DFT-PBE gives Cs2BaTe2 (space group Cmc21) a calculated band gap of 2.07 eV.
hybrid DFT (HSE06) gives SrCdO2 (space group No. 166) a calculated band gap of 3.22 eV.
DD-r²SCANH with spin-orbit coupling gives YZn3N3 (space group P63/mmc) a calculated band gap of 1.80 eV.
hybrid DFT (HSE06) gives RbBeSb (space group P6$_{3}$/mmc) a calculated band gap of 1.24 eV.